Computed values

Li4SSe (P4/mmm, #123), (101)-oriented surface, film thickness 6.7 Å; r2SCAN meta-GGA; calculated E_gap: 3.9 eV
Sc4SiTe3 (I4/mmm, #139); HSE06 hybrid DFT; calculated E_gap: 0.0 eV
PdFe15 (Pm-3m, #221), v_Fe^{0} defect (site 2 of 4), 32-atom supercell, Fe-rich conditions; PET-OMat-S (machine-learned potential); ΔE_f: 2.1 eV
Cu2RhMg (P4/mmm, #123), Cu_Rh^{0} defect, supercell size: 32 atoms; r2SCAN+D3(BJ); D(E) averaged from about 0.4 eV below to about 0.4 eV above E_F: 0.394 states/eV per atom
Cr5NbTa2N4 (P4mm, #99); PBEsol+DMFT; long-time d-shell moment in the paramagnet (maximum over sites): 2.031 μB; largest unscreened (instantaneous) d-shell local moment: 2.643 μB
TaZrC2 (P3m1, #156), Pb_Ta defect (site 2 of 3), site fraction 1/9; r2SCAN+SOC (remark: doubtful: it includes the strain energy of another functional's geometry); substitution energy: 8.0 eV
Zr3NbGa2C2 (P3m1), (11-20) surface, 4.9 Å film; r2SCAN meta-GGA; D(E) averaged from about 0.2 eV below to about 0.2 eV above E_F: 0.628 states/eV per atom
Sc5Si2Te (Fmmm, #69); HSE12; D(E) averaged from about 0.4 eV below to about 0.4 eV above E_F: 0.790 states/eV per atom
A15 Mo3Si (Pm-3n, #223), Au_Si defect, site fraction 1/8; BLYP; D(E) averaged from about 0.4 eV below to about 0.4 eV above E_F: 0.500 states/eV per atom
Zr5Sb3Se (P6_3/mcm, #193), N_Se defect, site fraction 1/4; r2SCAN meta-GGA; a-axis length: 8.448 Å; c: 6.190 Å; mean dopant-site bond length (CN = 6): 2.339 Å; volume change per atom: -1.353 %
GaIn2P2As (P-3m1, #164), (11-20)-oriented surface, film thickness 9.5 Å; mTASK; E_vac − E_F: 4.8 eV
Al12Zr11Hf (Imm2, #44); BEEF-vdW; D(E) averaged from about 0.4 eV below to about 0.4 eV above E_F: 0.803 states/eV per atom
Sn2V4Nb3 (P-3m1, #164), (11-20)-oriented surface, film thickness 4.5 Å; r2SCAN meta-GGA; surface energy: 1.9 J m-2
AlScLa2O6 (P2_1/c, #14); DFT-LDA; calculated widest band gap in the vicinity of the Fermi level: 4.191 eV; calculated ε(lowest unoccupied) − ε(highest occupied): 4.191 eV
AuAg (P-3m1), (0001) surface, 9.5 Å film; r2SCAN meta-GGA; ⟨d_NN⟩: 2.876 Å; film thickness t from the outermost nuclear positions: 7.179 Å; separation of the closest pair of atoms: 2.872 Å
ReWNb2Se8 (Pmm2, #25), Bi_Re defect, site fraction 1/4; rVV10; D(E) averaged from about 0.4 eV below to about 0.4 eV above E_F: 0.462 states/eV per atom; largest local magnetic moment (spin contribution): 0.000 μB
Hf4SSe4Te3 (P1, #1); DFT-LDA; D(E) averaged from about 0.4 eV below to about 0.4 eV above E_F: 0.200 states/eV per atom
Ge2BiSbSe5 (Cm); HSE06 hybrid DFT; calculated widest band gap in the vicinity of the Fermi level: 0.412 eV; calculated ε(lowest unoccupied) − ε(highest occupied): 0.412 eV
KS (P-62m, #189); DFT (PBEsol); harmonic average of the effective mass of holes over crystal directions: 1.735 mₑ
SnH2F2 (P21), Ga substituting for Sn, 1 in 6; DFT-LDA; calculated widest band gap in the vicinity of the Fermi level: 1.699 eV; calculated ε(lowest unoccupied) − ε(highest occupied): 0.490 eV
Mo7Ta (R-3m, #166), (10-10)-oriented surface, film thickness 3.9 Å; HSE12s; E_vac − E_F: 4.1 eV
Nb2AsP (C2), Sb substituting for P (site 2 of 2), 1 in 9; HISS+SOC (remark: doubtful: the cell isn't fully relaxed); calculated ε(lowest unoccupied) − ε(highest occupied): 0.000 eV
orthorhombic ZnSiN2, Ge_N defect (site 2 of 2), site fraction 1/16; RS-DDH; calculated ε(lowest unoccupied) − ε(highest occupied): 1.472 eV; cell spin magnetic moment: 1 μB; largest local magnetic moment (spin contribution): 0.294 μB
MnTaB4 (P6/mmm, #191); DFT-LDA; D(E) averaged from about 0.4 eV below to about 0.4 eV above E_F: 0.325 states/eV per atom; largest local magnetic moment (spin contribution): 1.828 μB